r²SCAN+rVV10 gives P21/c HfO2 with 6.25% of the cations replaced by Ce (-1% biaxial strain relative to the polar phase's (001) plane, lowest-energy orientation for this phase, one Hf30Ce2O64 SQS cell) a Bader charge of Ce (average) of 2.41 e, a Bader charge of Hf (average) of 2.72 e and a Bader charge of O (average) of -1.35 e. r²SCAN+rVV10 gives monoclinic (P21/c) ZrO2 with Ce on 6.25% of the cation sites (clamped to the polar phase's (111) plane at +3% biaxial strain, in its own lowest orientation, one quasi-random Zr30Ce2O64 cell) a Bader charge of Ce (average) of 2.41 e, a Bader charge of Zr (average) of 2.68 e and a Bader charge of O (average) of -1.33 e. r²SCAN+rVV10 gives P21/c Hf0.5Zr0.5O2 with 6.25% of the cations replaced by Ce (-3% biaxial strain relative to the polar phase's (001) plane, lowest-energy orientation for this phase, one Hf15Zr15Ce2O64 SQS cell) a Bader charge of Ce (average) of 2.40 e, a Bader charge of Hf (average) of 2.71 e, a Bader charge of Zr (average) of 2.67 e and a Bader charge of O (average) of -1.34 e. r²SCAN+rVV10 predicts that t-phase HfO2 (space group P42/nmc) with 12.5 cation% Ce (-2% biaxial strain relative to the polar phase's (111) plane, lowest-energy orientation for this phase, one Hf28Ce4O64 SQS cell) (remark: the tetragonal cell is distorted, and is tetragonal only on average) has a Bader charge of Ce (average) of 2.41 e, a Bader charge of Hf (average) of 2.73 e and a Bader charge of O (average) of -1.34 e.